DFT-r2SCAN run on Ba3YIn2O6 (space group P-3m1) finished: ε2^inter(0.5 eV) = 2.4, ε2^inter(0.75 eV) = 1.3, ε2^inter(1 eV) = 0.72, ε2^inter(1.25 eV) = 0.26, ε2^inter(1.5 eV) = 0.56, ε2^inter(2 eV) = 0.80
DFT-r2SCAN run on KCu4S3 (space group P4/mmm) finished: ε2^inter(3 eV) = 1.5, ε2^inter(5 eV) = 8.8
DFT-r2SCAN run on Sc6Ru5Ga (space group Immm) finished: ε2^inter(0.5 eV) = 96, ε2^inter(0.75 eV) = 71, ε2^inter(1 eV) = 37, ε2^inter(1.25 eV) = 21, ε2^inter(1.5 eV) = 16, ε2^inter(2 eV) = 14
DFT-r2SCAN run on Pd8PtSb2 (space group C2/m) finished: ε2^inter(0.5 eV) = 101, ε2^inter(0.75 eV) = 63, ε2^inter(1 eV) = 42, ε2^inter(1.25 eV) = 32, ε2^inter(1.5 eV) = 25, ε2^inter(2 eV) = 18
DFT-r2SCAN run on Rh2SnSb (space group P21/m) finished: ε2^inter(0.5 eV) = 9.1, ε2^inter(0.75 eV) = 16, ε2^inter(1 eV) = 21, ε2^inter(1.25 eV) = 24, ε2^inter(1.5 eV) = 24, ε2^inter(2 eV) = 22
DFT-r2SCAN run on CrIr3 (space group Pm-3m) finished: ε2^inter(0.5 eV) = 46, ε2^inter(0.75 eV) = 35, ε2^inter(1 eV) = 33, ε2^inter(1.25 eV) = 44, ε2^inter(1.5 eV) = 35, ε2^inter(2 eV) = 38
DFT-r2SCAN run on ScMgPt2Al2 (space group P-3m1) finished: ε2^inter(0.5 eV) = 66, ε2^inter(0.75 eV) = 44, ε2^inter(1 eV) = 27, ε2^inter(1.25 eV) = 15, ε2^inter(1.5 eV) = 12, ε2^inter(2 eV) = 13
DFT-r2SCAN run on Sc2Rh5Si (space group Pbam) finished: ε2^inter(0.5 eV) = 83, ε2^inter(0.75 eV) = 59, ε2^inter(1 eV) = 37, ε2^inter(1.25 eV) = 19, ε2^inter(1.5 eV) = 15, ε2^inter(2 eV) = 22
DFT-r2SCAN run on Mo2FeCo3 (space group P63/mmc) finished: ε2^inter(0.5 eV) = 99, ε2^inter(0.75 eV) = 80, ε2^inter(1 eV) = 58, ε2^inter(1.25 eV) = 46, ε2^inter(1.5 eV) = 39, ε2^inter(2 eV) = 32
DFT-r2SCAN run on Ta8B11 (space group Imm2) finished: ε2^inter(0.5 eV) = 67, ε2^inter(0.75 eV) = 47, ε2^inter(1 eV) = 35, ε2^inter(1.25 eV) = 26, ε2^inter(1.5 eV) = 24, ε2^inter(2 eV) = 21
r2SCAN+rVV10 run on SrCa2Ni (space group Cmcm) finished: ε2^inter(3 eV) = 4.3, ε2^inter(5 eV) = 1.8
r2SCAN+rVV10 run on In2GaBi (space group P21/m) finished: ε2^inter(0.5 eV) = 184, ε2^inter(0.75 eV) = 110, ε2^inter(1 eV) = 79, ε2^inter(1.25 eV) = 56, ε2^inter(1.5 eV) = 39, ε2^inter(2 eV) = 22
DFT-r2SCAN run on MgCu3Al9 (space group C2/m) finished: ε2^inter(3 eV) = 11, ε2^inter(5 eV) = 3.9
DFT-r2SCAN run on Ta3Rh2Pt3 (space group Immm) finished: ε2^inter(0.5 eV) = 90, ε2^inter(0.75 eV) = 66, ε2^inter(1 eV) = 31, ε2^inter(1.25 eV) = 27, ε2^inter(1.5 eV) = 26, ε2^inter(2 eV) = 33
DFT-r2SCAN run on ScRu2Bi (space group Fm-3m) finished: ε2^inter(3 eV) = 19, ε2^inter(5 eV) = 10
r2SCAN+rVV10 run on zinc telluride (space group Cmcm) finished: ε2^inter(0.5 eV) = 1.0, ε2^inter(0.75 eV) = 1.4, ε2^inter(1 eV) = 1.7, ε2^inter(1.25 eV) = 1.7, ε2^inter(1.5 eV) = 1.4, ε2^inter(2 eV) = 4.1
DFT-r2SCAN run on Hf2ZrSi (space group Cmcm) finished: ε2^inter(0.5 eV) = 38, ε2^inter(0.75 eV) = 27, ε2^inter(1 eV) = 28, ε2^inter(1.25 eV) = 27, ε2^inter(1.5 eV) = 27, ε2^inter(2 eV) = 21
r2SCAN+rVV10 run on indium monobismuthide (space group P4/nmm) finished: ε2^inter(3 eV) = 15, ε2^inter(5 eV) = 5.6
DFT-r2SCAN run on ScAuGe (space group Pnma) finished: ε2^inter(0.5 eV) = 18, ε2^inter(0.75 eV) = 21, ε2^inter(1 eV) = 22, ε2^inter(1.25 eV) = 26, ε2^inter(1.5 eV) = 28, ε2^inter(2 eV) = 27
DFT-r2SCAN run on Mn2Al (space group Cmcm) finished: ε2^inter(3 eV) = 12, ε2^inter(5 eV) = 8.9
DFT-r2SCAN run on Ba2Mg3AgGe4 (space group P-4m2) finished: ε2^inter(0.5 eV) = 72, ε2^inter(0.75 eV) = 26, ε2^inter(1 eV) = 11, ε2^inter(1.25 eV) = 6.4, ε2^inter(1.5 eV) = 3.9, ε2^inter(2 eV) = 7.5
r2SCAN+U run on Cu3NiO6 (space group Cmmm) finished: ε2^inter(3 eV) = 8.4, ε2^inter(5 eV) = 2.6
DFT-r2SCAN run on Mg2Au6Sn (space group C2/m) finished: ε2^inter(3 eV) = 9.4, ε2^inter(5 eV) = 4.5
DFT-r2SCAN run on YMgPt4 (space group F-43m) finished: ε2^inter(3 eV) = 12, ε2^inter(5 eV) = 7.4
DFT-r2SCAN run on Ag2TeS3 (space group C2/c) finished: ε2^inter(3 eV) = 14, ε2^inter(5 eV) = 7.2
DFT-r2SCAN run on Sr2Cu3AgGa4 (space group P-4m2) finished: ε2^inter(0.5 eV) = 72, ε2^inter(0.75 eV) = 40, ε2^inter(1 eV) = 32, ε2^inter(1.25 eV) = 24, ε2^inter(1.5 eV) = 23, ε2^inter(2 eV) = 11
r2SCAN+rVV10 run on SrPtSb2 (space group Cmcm) finished: ε2^inter(0.5 eV) = 64, ε2^inter(0.75 eV) = 35, ε2^inter(1 eV) = 22, ε2^inter(1.25 eV) = 15, ε2^inter(1.5 eV) = 14, ε2^inter(2 eV) = 12
DFT-r2SCAN run on MnNi2Pd (space group P4/mmm) finished: ε2^inter(0.5 eV) = 15, ε2^inter(0.75 eV) = 29, ε2^inter(1 eV) = 36, ε2^inter(1.25 eV) = 26, ε2^inter(1.5 eV) = 21, ε2^inter(2 eV) = 26
DFT-r2SCAN run on UCo (space group I213) finished: ε2^inter(3 eV) = 29, ε2^inter(5 eV) = 13
DFT-r2SCAN run on C40 tantalum digermanide (space group P6422) finished: ε2^inter(0.5 eV) = 42, ε2^inter(0.75 eV) = 35, ε2^inter(1 eV) = 30, ε2^inter(1.25 eV) = 23, ε2^inter(1.5 eV) = 19, ε2^inter(2 eV) = 30
r2SCAN+rVV10 run on Ca6AuSb2 (space group P-62m) finished: ε2^inter(3 eV) = 9.6, ε2^inter(5 eV) = 4.9
DFT-r2SCAN run on Sc4MgAgAl2 (space group R-3m) finished: ε2^inter(3 eV) = 9.9, ε2^inter(5 eV) = 7.1